Crystal	Case	Functional	Remark	Site-projected magnetic moment of the N (atomic spheres) at 74.35 fs [μB]
rearranged amorphous Si<sub>3</sub>N<sub>4</sub> with NH<sub>2</sub> and NH groups	recoil ejection of N from the surface, N atom 2.80 Å below the topmost atom, with 3 N-Si bonds to the surface, 11.79 eV recoil along the outward surface normal, 1.16 nm² cell, 0 K, single trajectory	r²SCAN molecular dynamics	a learned potential made the glass	1.91